Computed values

crystal  symmetry  system  method  remark  result
YCu2As2  P-3m1  (11-20) facet, 6.0 Å thick  DFT (r2SCAN)  -  mean NN distance 2.477 Å; slab thickness between the outermost nuclei 4.296 Å; smallest interatomic separation 2.356 Å
Sc2H2ClBr3  P3m1  S incorporated on the Br sublattice (site 3 of 3), 1/12 substitution  DSH  -  calculated largest gap near E_F 3.301 eV
TaV2SnS8  P2/m  -  PBEsol+DMFT  -  highest long-lived on-site d-electron moment in the paramagnetic (PM) phase 1.636 μB; instantaneous d-shell moment (maximum over sites) 2.240 μB
Sc8As3SeS4  R-3m  P incorporated on the As sublattice, 1/6 substitution  DFT-PBEsol  -  near-Fermi-level density of states (DOS, window half-width ≈ 0.4 eV) 0.404 states/eV per atom
VTaO4  P2/c  -  hybrid DFT (HSE06)  -  calculated occupied-unoccupied gap 2.545 eV; max. atomic spin moment m_s 1.658 μB
BaTeO4  P2_1/c  (001) facet, 13.5 Å thick  SevenNet-l3i5+D3(BJ) (machine-learned potential)  -  surface energy 0.58 J m⁻²
chalcopyrite BeSiN2  I-42d  -  SG4  doubtful  directional harmonic mean hole mass ⟨1/m_h*⟩⁻¹ 0.673 m_0
Al2SbBi  I-42d  (110) facet, 4.4 Å thick  vdW-DF2  -  ionisation energy 4.84 eV
IrRh2In3  Cmmm  (010) facet, 19.7 Å thick  GAM  -  calculated VBM–CBM gap 0.00 eV
TiAu2  I4/mmm  Fe incorporated on the Ti sublattice, 1/9 substitution  DFT (r2SCAN)  -  near-Fermi-level density of states (DOS, window half-width ≈ 0.4 eV) 0.541 states/eV per atom; spin polarization around the Fermi energy 21.37 %; max. atomic spin moment m_s 3.465 μB
Ag3AsO4  R3c  H incorporated on the O sublattice (1-fold site), 1/16 substitution  DFT (r2SCAN)  -  unit-cell parameter a 8.689 Å; average distance from the dopant site to its nearest neighbor 1.530 Å; relative variation of the volume per atom 0.744 %
ordered Hg0.25Zn0.75S0.625Se0.375  R3m  Cl incorporated on the Se sublattice (site 1 of 3), 1/9 substitution  DFT (r2SCAN)  -  ΔE_sub 0.97 eV
n = 3 Ruddlesden–Popper Sr4Ti3O10  -  Zr incorporated on the Sr sublattice (9-fold site), Zr doping level: 12.5%  DFT (r2SCAN)  doubtful: the moment doesn't fit the electron count, so bands are partly filled on this k-mesh  net spin magnetization integrated over the cell 1.75 μB; max. atomic spin moment m_s 0.349 μB
ordered In0.5Al0.5As0.5Sb0.5  Pmn2_1  (110) facet, 11.2 Å thick  DFT (LDA)  doubtful: it includes the strain energy of another functional's geometry  surface energy 0.60 J m⁻²
Zr4Zn2ON  Amm2  -  DFT-PBEsol  -  bulk modulus B 153 GPa
L21 MnCo2Al  -  Ru incorporated on the Co sublattice, 1/16 substitution  PET-OMat-S (machine-learned potential)  -  ΔE_sub 0.18 eV
Sn3Si4C3  P1  neutral C vacancy (site 3 of 3), supercell of 30 atoms  DFT (r2SCAN)  -  near-Fermi-level density of states (DOS, window half-width ≈ 0.4 eV) 0.181 states/eV per atom
Cs2OsO2F4  C2/m  neutral native F interstitial, supercell of 36 atoms  SOGGA11-X  doubtful  calculated largest gap near E_F 2.185 eV
La2Rh2Pd  Immm  (100) facet, 9.1 Å thick  r2SCAN+SOC  -  near-Fermi-level density of states (DOS, window half-width ≈ 0.2 eV) 0.593 states/eV per atom
Hf3Ti2Sb3  P6_3/mcm  Nb incorporated on the Ti sublattice, Nb doping level: 25%  DFT (r2SCAN)  -  near-Fermi-level density of states (DOS, window half-width ≈ 0.4 eV) 0.769 states/eV per atom
ScNi4Au  F-43m  -  DFT-PBEsol  -  near-Fermi-level density of states (DOS, window half-width ≈ 0.4 eV) 1.133 states/eV per atom
HgZn2S3  Imm2  (100) facet, 7.8 Å thick  DFT-PBEsol  -  ionisation energy 5.91 eV
Co2N  -  film with its surfaces parallel to the (100) planes, approximately 8 Å thick, with Ir on the outermost Co sites  hybrid DFT (HSE06)  -  workfunction 5.16 eV
Ruddlesden-Popper Sr2TiO4  I4/mmm  (001) surface, 18.8 Å film  DFT-PBEsol  -  EA 2.09 eV
Zr3Nb3Au2  R32  -  DFT (r2SCAN)  -  near-Fermi-level density of states (DOS, window half-width ≈ 0.4 eV) 0.700 states/eV per atom; formation energy referenced to the Pm-3n phases of Nb3Au and Zr3Au -23.67 meV/atom
Zr2NbSb  P4/mmm  -  DFT (r2SCAN)  -  stiffness matrix element C33 221.2 GPa; stiffness matrix element C44 61.03 GPa; Poisson's ratio (Voigt–Reuss–Hill average) 0.282; longitudinal acoustic velocity (polycrystalline average) 5.183 km s⁻¹; speed of sound (shear waves, polycrystal) 2.857 km s⁻¹; θ_D from the mean sound velocity 342.8 K
CoPtNiAl  R3m  (11-20) facet, 6.7 Å thick  DFT-PBEsol  -  surface energy 1.90 J m⁻²
Ca2MgPt7P3  I-4m2  -  DFT (LDA)  -  near-Fermi-level density of states (DOS, window half-width ≈ 0.4 eV) 0.333 states/eV per atom
Hf3S4Se2  P31m  2D sheet, 1L  vdW-DF3-opt2  doubtful  EA 5.19 eV
SrInAlTe4  P4/nbm  -  r2SCAN+rVV10  -  calculated smallest direct gap 1.426 eV
Mg3Cd2HgS6  Cm  neutral Mg vacancy (site 1 of 3), 36-atom cell  DFT (LDA)  doubtful: the moment doesn't fit the electron count, so bands are partly filled on this k-mesh  net spin magnetization integrated over the cell 1.651 μB; max. atomic spin moment m_s 0.165 μB
TaMo7  P4/mmm  neutral Mo-on-Ta antisite defect, supercell of 32 atoms  DFT (r2SCAN)  -  near-Fermi-level density of states (DOS, window half-width ≈ 0.4 eV) 0.522 states/eV per atom